Computed values

| Formula | System | Functional | Remark | Result |
|---|---|---|---|---|
| gallium zinc oxide (amorphous, 2 Ga per 1 Zn) | O atom (bonded to 3 Ga at 1.88 to 1.91 Å), undefected host, quenched structure no. 8 | r2SCAN | such values missed their lab check; a learned potential made the glass | C_Q(¹⁷O) 5.30 MHz; EFG asymmetry parameter η 0.43 |
| amorphous In-Ga-Zn oxide (In:Ga:Zn = 2:1:3) | O atom (bonded to 3 In and 1 Zn; 3.17 Å from the defect) at an O vacancy holding two H (charge +2; as one H on metal and a hydroxyl; the missing O was bonded to 2 In and 2 Zn; nearest metals In at 2.1 Å, In at 2.2 Å, Zn at 2.6 Å, Zn at 3.1 Å and Zn at 3.2 Å) | LAK on r2SCAN geometries | such values missed their lab check; a learned potential made the glass | C_Q(¹⁷O) 1.97 MHz |
| amorphous In-Zn oxide (In:Zn = 1:5) | O atom (bonded to 2 In and 2 Zn; to 2 In and 1 Zn without the defect; 3.45 Å from the defect) at interstitial H (charge -1; as a hydroxyl; nearest metals Zn at 2.5 Å, Zn at 2.5 Å, Zn at 2.5 Å, Zn at 2.6 Å and Zn at 3.1 Å) | r2SCAN | such values missed their lab check; a learned potential made the glass; it may ionize in a larger cell; metals trap two of the electrons, and in HSE06 such forms are almost never as stable as charge +1 | C_Q(¹⁷O) 3.04 MHz; EFG asymmetry parameter η 0.72 |
| gallium zinc oxide (amorphous, 5 Ga per 1 Zn) | O atom (bonded to 2 Ga and 1 Zn at 1.84 to 2.11 Å), undefected host, quenched structure no. 4 | HSE06 on r2SCAN geometries | such values missed their lab check; a learned potential made the glass | C_Q(¹⁷O) 3.92 MHz |
| amorphous In-Ga-Zn oxide (In:Ga:Zn = 2:3:1) | O atom (bonded to 2 In and 1 Ga; 3.67 Å from the defect) at an O vacancy (charge 0; the missing O was bonded to 2 Ga and 1 Zn; nearest metals Ga at 1.6 Å, Ga at 1.7 Å, Zn at 2.7 Å, Ga at 3.4 Å and Zn at 3.5 Å) | LAK on r2SCAN geometries | such values missed their lab check; a learned potential made the glass | C_Q(¹⁷O) 4.72 MHz |
| amorphous indium gallium zinc oxide with an atomic ratio of In:Ga:Zn = 3:2:1 | O atom (bonded to 4 In; 2.88 Å from the defect) at an O vacancy holding one H (charge -1; as H on metal; the missing O was bonded to 3 In; nearest metals In at 1.9 Å, In at 2.0 Å, In at 2.4 Å, In at 3.0 Å and Ga at 3.5 Å) | HSE06 on r2SCAN geometries | such values missed their lab check; a learned potential made the glass; metals trap two of the electrons, and in HSE06 such forms are almost never as stable as charge +1 | C_Q(¹⁷O) -3.14 MHz |
| indium zinc oxide (amorphous, 1 In per 2 Zn) | O atom (bonded to 2 In and 2 Zn; 2.90 Å from the defect) at an O vacancy with one H 3.9 Å away (charge -1; as H on metal; the missing O was bonded to 1 In and 3 Zn; the metals nearest to the vacant site are In at 1.7 Å, Zn at 1.8 Å, In at 2.4 Å, In at 2.5 Å and Zn at 3.2 Å) | LAK on r2SCAN geometries | such values missed their lab check; a learned potential made the glass; it may ionize in a larger cell; metals trap two of the electrons, and in HSE06 such forms are almost never as stable as charge +1; includes a lasting rearrangement of the glass | C_Q(¹⁷O) -2.63 MHz |
| amorphous In-Ga-Zn oxide (In:Ga:Zn = 5:1:6) | O atom (bonded to 2 In and 2 Zn; 2.85 Å from the defect) at an O vacancy holding two H (charge 0; as two H on metals; the missing O was bonded to 1 In and 2 Zn; nearest metals Zn at 1.9 Å, In at 2.1 Å, Zn at 2.1 Å, Zn at 2.8 Å and Zn at 3.0 Å) | r2SCAN | such values missed their lab check; a learned potential made the glass; includes a lasting rearrangement of the glass | C_Q(¹⁷O) 2.33 MHz; EFG asymmetry parameter η 0.86 |
| amorphous In-Zn oxide (In:Zn = 2:1) | O atom (bonded to 4 In; 3.60 Å from the defect) at an O vacancy holding two H (charge +2; as one H on metal and a hydroxyl; the missing O was bonded to 4 In; nearest metals In at 1.9 Å, In at 2.4 Å, In at 2.5 Å, In at 2.9 Å and Zn at 3.5 Å) | r2SCAN | such values missed their lab check; a learned potential made the glass | C_Q(¹⁷O) -1.64 MHz; EFG asymmetry parameter η 0.48 |
| amorphous indium gallium zinc oxide with an atomic ratio of In:Ga:Zn = 2:1:2 | O atom (bonded to 4 In; 3.81 Å from the defect) at an O vacancy holding one H (charge +1; as H on metal; the missing O was bonded to 1 In, 1 Ga and 1 Zn; nearest metals Ga at 1.9 Å, Zn at 2.2 Å, Zn at 2.7 Å, In at 3.0 Å and Ga at 3.7 Å) | HSE06 on r2SCAN geometries | such values missed their lab check; a learned potential made the glass | C_Q(¹⁷O) -3.32 MHz |
| amorphous In-Ga-Zn oxide (In:Ga:Zn = 4:2:3) | O atom (bonded to 2 In and 1 Ga; 2.53 Å from the defect) at an O vacancy with one H 2.7 Å away (charge -1; as H on metal; the missing O was bonded to 1 In, 1 Ga and 1 Zn; the metals nearest to the vacant site are Zn at 1.8 Å, In at 1.8 Å, In at 2.8 Å, In at 2.9 Å and Ga at 3.1 Å) | r2SCAN | such values missed their lab check; a learned potential made the glass; metals trap two of the electrons, and in HSE06 such forms are almost never as stable as charge +1 | C_Q(¹⁷O) 4.77 MHz; EFG asymmetry parameter η 0.50 |
| amorphous In-Ga-Zn oxide (In:Ga:Zn = 1:2:1) | O atom (neighbours In at 2.12 Å (which has 5 O), In at 2.18 Å (5 O), In at 2.19 Å (5 O), In at 2.23 Å (6 O); 2.71 Å from the defect) at an O vacancy (charge +2; the missing O was bonded to 2 In, 1 Ga and 1 Zn; nearest metals In at 2.3 Å, In at 2.5 Å, Ga at 2.5 Å, Zn at 2.5 Å and In at 3.3 Å) | r2SCAN | such values missed their lab check; a learned potential made the glass | C_Q(¹⁷O) -1.32 MHz; EFG asymmetry parameter η 0.31 |
| amorphous In-Ga-Zn oxide (In:Ga:Zn = 1:3:2) | O atom (bonded to 1 Ga and 4 Zn; to 4 Zn without the defect; 2.89 Å from the defect) at interstitial H (charge -1; as H on metal; nearest metals In at 1.9 Å, Ga at 1.9 Å, Zn at 2.0 Å, Ga at 3.1 Å and Ga at 3.3 Å) | LAK on r2SCAN geometries | such values missed their lab check; a learned potential made the glass; usually not the lowest form at this charge; the sign means little, as η is near 1 | C_Q(¹⁷O) -2.00 MHz |
| amorphous In-Ga-Zn oxide (In:Ga:Zn = 10:1:1) | O atom (bonded to 3 In; 3.97 Å from the defect) at interstitial H (charge -1; as a hydroxyl; nearest metals In at 2.6 Å, In at 2.6 Å, In at 2.7 Å, In at 2.8 Å and In at 3.1 Å) | r2SCAN | such values missed their lab check; a learned potential made the glass; it may ionize in a larger cell; metals trap two of the electrons, and in HSE06 such forms are almost never as stable as charge +1 | C_Q(¹⁷O) 5.26 MHz; EFG asymmetry parameter η 0.67 |
| amorphous-phase In₂O₃ | O atom (bonded to 4 In; 3.18 Å from the defect) at interstitial H (charge -1; as a hydroxyl; nearest metals In at 2.3 Å, In at 2.7 Å, In at 2.7 Å, In at 2.8 Å and In at 3.1 Å) | r2SCAN | such values missed their lab check; a learned potential made the glass; it may ionize in a larger cell; metals trap two of the electrons, and in HSE06 such forms are almost never as stable as charge +1; includes a lasting rearrangement of the glass | C_Q(¹⁷O) 4.63 MHz; EFG asymmetry parameter η 0.37 |
| amorphous In-Ga oxide (In:Ga = 2:1) | O atom (bonded to 3 In and 1 Ga; 3.21 Å from the defect) at an O vacancy (charge 0; the missing O was bonded to 3 In; nearest metals In at 1.6 Å, In at 1.9 Å, In at 2.3 Å, In at 3.3 Å and In at 3.5 Å) | HSE06 on r2SCAN geometries | such values missed their lab check; a learned potential made the glass | C_Q(¹⁷O) 2.19 MHz |